First-principles data

crystal & case & functional & Bader atomic charge q(Y) in the electronic ground state [e] & Bader charge on core-ionised Y, counting the hole's positive charge [e] & spread of initial-state Y 3d5/2 binding-energy shifts over like sites (maximum minus minimum) [eV] \\
\hline
fluorinated (111) face of bixbyite-structured Y$_{2}$O$_{3}$ carrying 3.1 bridging fluorine atoms per square nanometer & surface Y atom (bonded to 5 O and F; 1.2 Å below the surface's top heavy atom; one of 7 alike) & r2SCAN on r2SCAN+rVV10 geometries & 2.24 & 2.56 & 0.24 \\